Calculated properties

Q: What does PBE+D3(BJ) give for AlB₇N₈ [P6̄m2]?
A: The lattice constant a is 2.610 Å, the lattice constant c is 26.87 Å, the density is 2.248 g/cm³, the mean distance to the nearest neighbour is 1.507 Å, the shortest distance from N to its first shell of neighbours is 1.507 Å and the longest distance from N to its first shell of neighbours is 1.507 Å.